Simulation summary

Substitutional O on the P site next to antisite P on the In sublattice in In1 P1 (charge +1, C3v symmetry, local vibrational mode: the 3rd highest of 7 found about its light atoms) was studied in r2SCAN (remark: further local modes may be missing), where its share of the mode's kinetic energy (on the defect's P) equals 0.32, its share of the mode's kinetic energy (on a P 2.27 Å from the defect's P, the highest in share of 3 such) equals 0.23, its share of the mode's kinetic energy (on a P 2.27 Å from the defect's P, the 2nd highest in share of 3 such) equals 0.21, its share of the mode's kinetic energy (on a P 2.27 Å from the defect's P, the 3rd highest in share of 3 such) equals 0.19 and its angle of the motion from a ⟨111⟩ direction (for the defect's P) equals 3 degrees. Substitutional Fe on the Ga site next to substitutional Li on the Ga site in Ga1 N1 (charge -2, Cs symmetry, local vibrational mode: the 5th highest of 9, mainly a stretch of N-Li, in a phonon gap) was studied in r2SCAN, where its share of the mode's kinetic energy (on an N 2.03 Å from the defect's Li) equals 0.45, its share of the mode's kinetic energy (on the defect's Li) equals 0.11, its share of the mode's kinetic energy (on an N 2.02 Å from the defect's Li, the higher in share of 2 such) equals 0.09, its share of the mode's kinetic energy (on an N 2.02 Å from the defect's Li, the lower in share of 2 such) equals 0.06, its share of the mode's kinetic energy (on an N 2.05 Å from the defect's Li) equals 0.04 and its share of the mode's kinetic energy (on a nearby Ga) equals 0.02. Within r2SCAN, substitutional Mo on the W site next to substitutional P on the Se site in 2H-WSe2 (2H polytype, at the measured lattice, charge -1, Cs symmetry, local vibrational mode: the 3rd highest of 4) is found to have a share of the mode's kinetic energy (on the defect's P) of 0.76, a share of the mode's kinetic energy (on a Mo 2.44 Å from the defect's P) of 0.16, a share of the mode's kinetic energy (on a W 2.43 Å from the defect's P) of 0.04 and an angle of the motion from the c axis (for the defect's P) of 84 degrees. Within r2SCAN, substitutional Y on the Ti site next to a H interstitial in anatase TiO2 (charge 0, C1 but nearly Cs symmetry, local vibrational mode: the 2nd highest of 2, a bend or wag of H across its bond to O) is found to have a share of the mode's kinetic energy (on the defect's H) of 0.79, a share of the mode's kinetic energy (on an O 0.97 Å from the defect's H) of 0.04 and an angle of the motion from the c axis (for the defect's H) of 90 degrees. Within r2SCAN, antisite Si on the C sublattice next to a N interstitial in 4H-SiC (space group P63mc, hexagonal) (4H polytype, charge +1, C1 symmetry, local vibrational mode: the 4th highest of 5, mostly of atoms other than the defect's N and Si, in a phonon gap) is found to have a share of the mode's kinetic energy (on a C 2.10 Å from the defect's Si) of 0.60, a share of the mode's kinetic energy (on a Si 1.69 Å from the defect's N) of 0.05 and a share of the mode's kinetic energy (on the defect's Si) of 0.04. Substitutional Ag on the Cd site next to substitutional P on the Te site in Cd1 Te1 (charge -1, C3v symmetry, local vibrational mode: the 2nd highest of 2) was studied in r2SCAN, where its share of the mode's kinetic energy (on the defect's P) equals 0.84, its share of the mode's kinetic energy (on an Ag 2.52 Å from the defect's P) equals 0.05, its share of the mode's kinetic energy (on a Cd 2.53 Å from the defect's P, the higher in share of 2 such) equals 0.04, its share of the mode's kinetic energy (on a Cd 2.53 Å from the defect's P, the lower in share of 2 such) equals 0.04, its share of the mode's kinetic energy (on a Cd 2.52 Å from the defect's P) equals 0.02 and its angle of the motion from a ⟨111⟩ direction (for the defect's P) equals 7 degrees. Interstitial H next to interstitial H in zinc-blende AlAs (space group F-43m) (charge 0, nearly D2d symmetry, local vibrational mode: the highest of 3, mainly a stretch of H-H) was studied in r2SCAN, where its share of the mode's kinetic energy (on one of the defect's two H) equals 0.50, its share of the mode's kinetic energy (on the other of the defect's two H) equals 0.50 and its angle of the motion from a ⟨100⟩ direction (for the other of the defect's two H) equals 3 degrees. Substitutional O on the S site next to substitutional Ti on the Mo site in 2H-MoS2 (2H polytype, at the measured lattice, charge -1, Cs symmetry, local vibrational mode: the 3rd highest of 3, mostly of atoms other than the defect's O, in a phonon gap) was studied in r2SCAN, where its share of the mode's kinetic energy (on a Mo 2.05 Å from the defect's O, the higher in share of 2 such) equals 0.17, its share of the mode's kinetic energy (on a Mo 2.05 Å from the defect's O, the lower in share of 2 such) equals 0.17, its share of the mode's kinetic energy (on a Ti 2.00 Å from the defect's O) equals 0.15 and its share of the mode's kinetic energy (on a nearby S) equals 0.12. Substitutional N on the O site next to substitutional Sr on the La site in hexagonal La2O3 (space group P-3m1, trigonal) (charge +3, at a 4-fold site of O, C1 but nearly Cs symmetry, local vibrational mode: the 3rd highest of 3, mostly of atoms other than the defect's N) was studied in r2SCAN, where its share of the mode's kinetic energy (on an O 1.36 Å from the defect's N) equals 0.45, its share of the mode's kinetic energy (on an O 1.37 Å from the defect's N) equals 0.45 and its share of the mode's kinetic energy (on the defect's N) equals 0.09. Within r2SCAN, Mg on Al's site next to interstitial H in rhombohedral LaAlO3 (space group R-3c) (charge -2, C1 symmetry, local vibrational mode: the highest of 3) (remark: may depend on the cell's size and k-points) is found to have a share of the mode's kinetic energy (on the defect's H) of 0.99 and an angle of the motion from the c axis (for the defect's H) of 55 degrees. Within r2SCAN, substitutional Si on the As site next to a H interstitial in c-BAs (charge 0, Cs symmetry, local vibrational mode: the 5th highest of 9, mostly of atoms other than the defect's H and Si) (remark: may lie within the host's longitudinal optical band) is found to have a share of the mode's kinetic energy (on a B 2.00 Å from the defect's Si) of 0.35, a share of the mode's kinetic energy (on a B 1.98 Å from the defect's Si, the higher in share of 2 such) of 0.13 and a share of the mode's kinetic energy (on a B 1.98 Å from the defect's Si, the lower in share of 2 such) of 0.12. Within r2SCAN, substitutional Al on the Y site next to substitutional Zr on the Y site in cubic Y2O3 (space group Ia-3, cubic) (charge +2, C1 symmetry, local vibrational mode: the only one found about its light atoms, mainly a stretch of O-Al) (remark: may lie within the host's longitudinal optical band) is found to have a share of the mode's kinetic energy (on an O 1.84 Å from the defect's Al, the higher in share of 2 such) of 0.41, a share of the mode's kinetic energy (on the defect's Al) of 0.14 and a share of the mode's kinetic energy (on an O 1.84 Å from the defect's Al, the lower in share of 2 such) of 0.03. Within r2SCAN, B on Ge's site next to P on Ge's site in zinc-blende SiGe (space group F-43m) (an ordered alloy, charge 0, Cs symmetry, local vibrational mode: the 7th highest of 10, in a phonon gap) is found to have a share of the mode's kinetic energy (on the defect's P) of 0.18, a share of the mode's kinetic energy (on a Si 2.10 Å from the defect's B) of 0.16, a share of the mode's kinetic energy (on a Si 2.12 Å from the defect's B) of 0.15, a share of the mode's kinetic energy (on a Si 2.39 Å from the defect's P) of 0.10 and a share of the mode's kinetic energy (on the defect's B) of 0.08. Within r2SCAN, substitutional Si on the Ga site next to substitutional Si on the Ga site in Ga1 P1 (charge +1, C2v symmetry, local vibrational mode: the 5th highest of 6) (remark: may lie within the host's longitudinal optical band) is found to have a share of the mode's kinetic energy (on a P 2.28 Å from the defect's Si, the 4th highest in share of 4 such) of 0.06, a share of the mode's kinetic energy (on a P 2.29 Å from the defect's Si, the higher in share of 2 such) of 0.03 and a share of the mode's kinetic energy (on a P 2.29 Å from the defect's Si, the lower in share of 2 such) of 0.03. Within r2SCAN, substitutional C on the N site next to substitutional C on the N site in Al1 N1 (charge +3, Cs symmetry, local vibrational mode: the only one, mainly a stretch of C-C) is found to have a share of the mode's kinetic energy (on the other of the defect's two C) of 0.50, a share of the mode's kinetic energy (on one of the defect's two C) of 0.49 and an angle of the motion from the c axis (for the other of the defect's two C) of 43 degrees. Antisite As on the Ga sublattice next to substitutional C on the As site in As1 Ga1 (charge +1, C3v symmetry, local vibrational mode: the highest of 2, 2-fold degenerate) was studied in r2SCAN, where its share of the mode's kinetic energy (on the defect's C) equals 0.94.